Bi2Ta3Nb3S12 (space group P-62m) was studied in hybrid DFT (HSE06), where its volume equals 20.5 Å³ per atom.
Within DFT (r2SCAN), Zr3SiC2 (space group P63/mmc) (no spin) is found to have an energy of formation of -0.92 eV per atom.